First-principles data

5-layer stack of MoS2 in AbA BcB CbC AcA CaC stacking, sites labeled bottom to top, uppercase for anions and lowercase for cations by optB86b-vdW (remark: not checked against measurements; this method probably binds layers somewhat too strongly) -> interlayer E_bind (per interface) 25.29 meV Å⁻²
a bilayer of boron phosphide on MoSSe (S-Mo-Se from the bottom) sliding from AbA Bc to AbA Ca stacking, sites lettered from the bottom, anions in capitals, strained to a common lattice by optB86b-vdW (remark: not checked against measurements; sensitive to the choice of valence shells) -> interlayer binding energy (in AbA Bc stacking) 25.41 meV/Å²
bilayer of GaSe-type GaInS2 (S-Ga-In-S from the bottom) sliding from AbbA BaaB to AbbA CbbC stacking, sites labeled bottom to top, uppercase for anions and lowercase for cations by LDA (remark: not checked against measurements; the LDA lacks long-range dispersion) -> interlayer binding energy (in AbbA BaaB stacking) 8.96 meV/Å²
bilayer of SnSSe (Se-Sn-S from the bottom) on SnSSe (S-Sn-Se from the bottom) sliding from AbC AbC to AbC BcA stacking, sites labeled bottom to top, uppercase for anions and lowercase for cations by rev-vdW-DF2 (remark: not checked against measurements; sensitive to the choice of valence shells) -> interlayer binding energy in AbC AbC stacking 18.16 meV Å⁻², barrier to interlayer sliding from the AbC AbC stacking order 29.70 meV per unit cell, sliding energy barrier per unit area, starting from AbC AbC stacking 2.428 meV Å⁻², barrier for layer sliding away from the AbC BcA registry 7.25 meV per unit cell, maximum interlayer shear stress for sliding out of AbC AbC stacking 458 MPa